HfNi8 (space group I4/mmm), (110) surface, film 10.7 angstroms in thickness
functional: r2SCAN
net spin moment: 0.37 μB/atom

Au12In3Bi (space group Amm2), neutral Au-site vacancy (site 4 of 7), 32-atom supercell
functional: PBEsol
average DOS within approximately ±0.4 eV of the Fermi level: 0.299 states/eV per atom

Nb3In (space group P4/mmm)
functional: HSE06
average DOS within approximately ±0.4 eV of the Fermi level: 0.473 states/eV per atom

Y5ZrN6 (space group C2/m), (010) surface, film 10.2 angstroms in thickness
functional: SevenNet-0 (machine-learned potential)
surface energy σ: 1.46 J/m²

zinc-blende HgSe (space group F-43m), P substituting for Se, 1 in 27
functional: r²SCAN+SOC
remark: doubtful: it includes the strain energy of another functional's geometry
substitution energy: 1.17 eV

PdIn2 (space group I4/mcm), (100) surface, film 9.8 angstroms in thickness
functional: BLYP
calculated energy gap: 0.00 eV

MnAgAl2 (space group P4/mmm), neutral Mn antisite on the Ag site, vs. pure elements, 32 atoms/cell
functional: HSE06
remark: doubtful: it includes the strain energy of another functional's geometry
formation energy: 0.12 eV

Pb5S2SeTe2 (space group Imm2)
functional: PBEsol
lowest ω_opt(Γ) (< 0 if imaginary): -55.73 cm^-1

Zr2B (space group R3m), neutral Zr vacancy (site 1 of 4), 24-atom cell, Zr-rich
functional: HSE06
remark: doubtful: it includes the strain energy of another functional's geometry
formation energy: 4.47 eV

Ti8Ag4Al19Fe (space group I4/mmm)
functional: WC
average DOS within approximately ±0.4 eV of the Fermi level: 0.486 states/eV per atom
spin polarization near EF: -9.38 %
largest atomic spin magnetic moment: 2.113 μ_B

Mg4CdZnO6 (space group C2/m), neutral Mg-site vacancy (site 1 of 2), 24-atom supercell
functional: PBEsol+SOC
total magnetization of the cell: 1.999 μ_B
largest atomic spin magnetic moment: 0.327 μ_B
maximum absolute site-resolved orbital moment m_orb: 0.015 μ_B

Mg2AlGaS5 (space group C2/m)
functional: HSE06+D3(BJ)
remark: doubtful: it includes the strain energy of another functional's geometry
excess enthalpy over a mechanical mixture of P-3m1 Mg2Ga2S5 and P-3m1 Mg2Al2S5: 0.072 meV/atom

TiMo2CrC4 (space group Pmm2)
functional: PBEsol
a-axis length: 2.876 Å
b-axis length: 5.476 Å
lattice parameter c: 4.935 Å
D_calc: 7.260 g/cc
mean nearest-neighbour distance: 2.099 Å
average distance d_avg from Ti to the 6 nearest atoms: 2.216 Å

SbVS4 (space group P2/m), sheet, 2 layers
functional: rev-vdW-DF2
cleavage energy: 0.29 J/m²

ordered SrGa1.5Al0.5 (space group P-6m2), neutral native Al interstitial, 24-atom supercell
functional: HSE06
average DOS within approximately ±0.4 eV of the Fermi level: 0.350 states/eV per atom

MnCo2Al (space group Fm-3m), Cu replacing Co, dopant: Cu, 6.25%
functional: PBEsol
a-axis length: 5.644 Å
doped-site bond distance d_avg, averaged over the 8 nearest neighbours: 2.482 Å
atomic volume change ΔΩ/Ω0: 1.030 %

Cu6ZnGa (space group P-6m2), Au replacing Cu (site 1 of 2), 1 in every 18 substituted
functional: r2SCAN
substitution energy: 0.04 eV

wurtzite-derived BeSiN2, (100) surface, film 5.0 angstroms in thickness
functional: WC
calculated lowest direct band-gap energy E_dir: 3.119 eV

ZrS2 (space group P63mc), Y substituting for Zr, 1 in 8
functional: r²SCAN+D3(BJ)
remark: doubtful
substitution energy: 0.59 eV

SnAu (space group Pm-3m), (110) surface, film 9.9 angstroms in thickness
functional: HSE06
calculated energy gap: 0.00 eV
measured: bulk SnAu (B8_1, P63/mmc): band gap = 0 eV (a metal, no gap)

Sc2CrC2 (space group C2/m)
functional: MACE-MPA-0 (machine-learned potential)
B0: 121 GPa

WPd5Cu4 (space group P4/mmm), (110) surface, film 7.9 angstroms in thickness
functional: HISS
average DOS within approximately ±0.2 eV of the Fermi level: 0.346 states/eV per atom

CsInBr3 (space group P-1), (010) surface, 22.5 Å film
functional: TPSS
CBM depth below vacuum: 2.94 eV

Ba2Au4In3Sb (space group P-4m2), neutral Ba-site vacancy, vs. pure elements, 30 atoms/cell
functional: HSE06
remark: doubtful: it includes the strain energy of another functional's geometry
formation energy: 3.10 eV